Simulation summary

According to r2SCAN, Ni2LaSi2 (space group P4/nmm, tetragonal) has a ρ × λ (worst axis) of 25.4 ×10⁻¹⁶ Ω m².

According to r2SCAN, Mg2Ca4Ba (space group Cmmm, orthorhombic) has a ρ × λ (worst axis) of 20.1 ×10⁻¹⁶ Ω m² and a transport spin polarization of 15 %.

At the r2SCAN level, Sn3PtY (space group Cmmm, orthorhombic) shows a ρ × λ (worst axis) of 100 ×10⁻¹⁶ Ω m².

At the r2SCAN+rVV10 level, Ba2NiAs2 (space group C2/m) shows a ρ × λ (worst axis) of 130 ×10⁻¹⁶ Ω m².

According to r2SCAN, RhMg4Y (space group Pmma, orthorhombic) has a ρ × λ (worst axis) of 29.4 ×10⁻¹⁶ Ω m².

At the r2SCAN level, CaRhAl11 (space group C2/m) shows a ρ × λ (worst axis) of 18.8 ×10⁻¹⁶ Ω m².

According to r2SCAN, ScRh3 (space group I4/mmm) has a ρ × λ (worst axis) of 21.3 ×10⁻¹⁶ Ω m².

According to r2SCAN, PtTiP (space group Pnma, orthorhombic) has a ρ × λ (worst axis) of 147 ×10⁻¹⁶ Ω m².

At the r2SCAN level, Al3Zn3Sc2 (space group Pmmm, orthorhombic) shows a ρ × λ (worst axis) of 16.0 ×10⁻¹⁶ Ω m².

At the r2SCAN level, Pt3PdSrB (space group P6/mmm, hexagonal) shows a ρ × λ (worst axis) of 17.9 ×10⁻¹⁶ Ω m².

According to r2SCAN, AgNiBaP (space group P4/nmm, tetragonal) has a ρ × λ (worst axis) of 67.0 ×10⁻¹⁶ Ω m².

At the r2SCAN level, Pd6LaTe2 (space group I4mm, tetragonal) shows a ρ × λ (worst axis) of 36.1 ×10⁻¹⁶ Ω m².

At the r2SCAN level, Rh2Y3Ge7 (space group Cmmm, orthorhombic) shows a ρ × λ (worst axis) of 32.8 ×10⁻¹⁶ Ω m².

At the r2SCAN level, NiMn3Hf4 (space group P2/m, monoclinic) shows a ρ × λ (worst axis) of 38.3 ×10⁻¹⁶ Ω m².

At the r2SCAN level, ordered Ba1.5Sr3.5Ga2 (space group C2/m, monoclinic) shows a ρ × λ (worst axis) of 121 ×10⁻¹⁶ Ω m² and a transport spin polarization of -73 %.

According to r2SCAN, Cr4V3Nb (space group P4/mmm, tetragonal) has a ρ × λ (worst axis) of 7.55 ×10⁻¹⁶ Ω m² and a transport spin polarization of -22 %.

At the r2SCAN level, Zn2Au4Y (space group I4/mmm, tetragonal) shows a ρ × λ (worst axis) of 13.2 ×10⁻¹⁶ Ω m².

According to r2SCAN, Sc3SiC (space group P4/mbm) has a ρ × λ (worst axis) of 22.4 ×10⁻¹⁶ Ω m².

According to r2SCAN, CrMn4S8 (space group R-3m, rhombohedral) has a ρ × λ (worst axis) of 38.2 ×10⁻¹⁶ Ω m² and a transport spin polarization of 94 %.

According to r2SCAN, Ca3In4Ge2 (space group P-62m) has a ρ × λ (worst axis) of 23.8 ×10⁻¹⁶ Ω m².

At the r2SCAN level, Al2Mg5 (space group Ibam, orthorhombic) shows a ρ × λ (worst axis) of 16.0 ×10⁻¹⁶ Ω m².

At the r2SCAN level, PdMgSr6 (space group Amm2, orthorhombic) shows a ρ × λ (worst axis) of 44.4 ×10⁻¹⁶ Ω m² and a transport spin polarization of -22 %.

At the r2SCAN level, Pt7Cu2 (space group P-31m) shows a ρ × λ (worst axis) of 8.11 ×10⁻¹⁶ Ω m².

According to r2SCAN, AlYb2Ge3 (space group Pnma, orthorhombic) has a ρ × λ (worst axis) of 50.9 ×10⁻¹⁶ Ω m².